Computed values

reaction Ru(cymene)(chd)* → Ru(cyclo[C(C(CH3)2)CHCHC(CH3)CHCH])(chd)* + H* on Ru(0001) precovered with 0.6 cymene per nm², 1.59 nm² cell, chd: 1,3-cyclohexadiene, cymene: p-cymene by harmonic transition-state theory on RPBE//rev-vdW-DF2 (remark: any barrier to entering the layer is left out; may be too fast, as any rise to the separated fragments isn't counted) → log10 of the reactive sticking coefficient at 300 °C, neglecting site blocking by the layer -22.0
N<sub>2</sub>H<sub>4</sub>* → 2 NH<sub>2</sub>* on CH<sub>2</sub>CHCH<sub>2</sub>-precovered Mo(110) (2.7 CH<sub>2</sub>CHCH<sub>2</sub>/nm²), lateral cell area: 1.12 nm² by harmonic transition-state theory on r2SCAN+rVV10//rev-vdW-DF2 (remark: the same calculation in rev-vdW-DF2 missed its lab check on clean surfaces' barriers; any barrier to entering the layer is left out) → log10 of the reactive sticking coefficient at 300 °C, neglecting site blocking by the layer 0.0